DFT results

HSE06 at r²SCAN's lattice run on alpha-quartz silica, complex of a native O interstitial and a Ge atom occupying a Si lattice site (Oᵢ–Ge_Si), C1-symmetric defect with net charge -2 finished: O–Si bond length at the defect = 1.657 Å